When the gas-phase ligand exchange CuCl + SiH3N(CH3)2 → Cu(N(CH3)2) + SiH3Cl is calculated with collision-limit rate theory on PBE0-D3(BJ)//ωB97X-D3(BJ) (remark: not checked against measurements; no saddle was found, and the real rate may be far lower; the pair may be trapped as a complex), the log10 of the upper-bound bimolecular rate constant in cm³/(molecule·s) at 100 °C (high-pressure limit) is -23.8, the log10 of the upper-bound bimolecular rate constant in cm³/(molecule·s) at 200 °C (high-pressure limit) is -20.7, the log10 of the upper-bound bimolecular rate constant in cm³/(molecule·s) at 300 °C (high-pressure limit) is -18.6 and the log10 of the upper-bound bimolecular rate constant in cm³/(molecule·s) at 400 °C (high-pressure limit) is -17.2.
We ran HSE06 on r²SCAN geometries on a Zn atom (bonded to 4 O; 3.65 Å from the defect) at an O vacancy (charge +2; the missing O was bonded to 1 In, 1 Ga and 1 Zn; nearest metals Zn at 2.0 Å, In at 2.3 Å, Ga at 2.9 Å, Zn at 3.2 Å and Ga at 3.3 Å) in low-density a-InGaZnO₄ model with ρ = 4.75 g·cm⁻³ (remark: such values missed their lab check; a learned potential made the glass) and found that its ⁶⁷Zn NMR quadrupolar coupling parameter C_Q is 42.0 MHz.
When the reaction MoCl5 → MoCl4* + Cl* at a full inhibitor layer of (dimethylamino)trimethylsilane (bound by SiMe3(NMe2) → SiC5H14N* + ½ H2; 2.0 per nm²) on bare (110) face of molybdenum (supercell area of 1.54 nm²) is calculated with optB88-vdW//r²SCAN+rVV10 (remark: not checked against measurements; the inhibitors move aside, over an unknown barrier), the ΔE, separated reactants → adsorbed products is -6.01 eV.
When the reaction SiF3CH3* → SiF2CH3* + F* on Si-terminated NbSi2(10-12) is calculated with harmonic transition-state theory on optB88-vdW//rev-vdW-DF2 (remark: the same calculation in rev-vdW-DF2 missed its lab check on barriers), the log₁₀ of the forward rate constant kf (s⁻¹) at 200 °C is 3.0, the log₁₀ of the forward rate constant kf (s⁻¹) at 300 °C is 4.5, the log₁₀ of the forward rate constant kf (s⁻¹) at 400 °C is 5.6, the log10(k_rev/s⁻¹) at 300 °C, per site at unit coverages is 4.8 and the log10 of the probability of reaction per surface impingement from the gas at 300 °C is -7.7.
When the gas-phase dissociative ionization e⁻ + Ta(OEt) → Ta⁺ + OEt + 2 e⁻ is calculated with r²SCAN-D4//ωB97X-D3(BJ) (remark: not checked against measurements; an atom's spin-orbit lowering may be too small; a structure keeps a stray imaginary mode), the thermochemical threshold at 0 K is 11.54 eV.
We ran one-shot HSE06 on r²SCAN+rVV10 orbitals and geometries on a free-standing (100) slab of nonpolar orthorhombic (Pbcn) Hf₀.₅Zr₀.₅O₂ with 6 cation layers (Miller indices referred to a 4.9 × 5.7 × 5.2 Å cell, alternating Hf and Zr planes, under -1.5% biaxial strain, clean surfaces) (remark: not checked against measurements; it may have no barrier to the lower form; only metastable; the k-mesh can miss a band edge) and found that its electron affinity (EA) from the bulk conduction band minimum, higher-vacuum-level face is 2.60 eV and its χ (bulk CBM, lower-E_vac side) is 2.17 eV.
When the reaction O-H* + SiH3Me → O-SiH2Me* + H2 (first ligand exchange) on OH-terminated amorphous SiO₂ (4.1 OH nm⁻²) (simulation cell of area 1.45 nm²) is calculated with transition-state theory on rev-vdW-DF2//r²SCAN+rVV10 (remark: r2SCAN+rVV10 missed its lab check on barriers; one patch of a glass that a learned potential made), the decadic logarithm of the rate of passage over the barrier (s⁻¹ per empty site) starting from gas at 1 Torr and 100 °C is -10.9, the decadic logarithm of the rate of passage over the barrier (s⁻¹ per empty site) starting from gas at 1 Torr and 200 °C is -8.4, the decadic logarithm of the rate of passage over the barrier (s⁻¹ per empty site) starting from gas at 1 Torr and 300 °C is -6.7, the decadic logarithm of the rate of passage over the barrier (s⁻¹ per empty site) starting from gas at 1 Torr and 400 °C is -5.5, the log10(k/s⁻¹) from the adsorbed state at 100 °C is -6.9 and the log10(k/s⁻¹) from the adsorbed state at 200 °C is -3.1.
When an ordered monolayer of the thiol C18H38S (R-SH → RS* + H*, R = octadecyl, H* on a surface anion) on bare wurtzite ZnO(10-10) is calculated with r²SCAN+rVV10 on rev-vdW-DF2 geometries (remark: not checked against measurements; a small difference, which magnifies errors), the ΔE per added molecule (2.98 → 3.98 molecules/nm², ΔE < 0 favorable) is -3.3 eV and the ΔE per added molecule (3.98 → 4.47 molecules/nm², ΔE < 0 favorable) is -2.4 eV.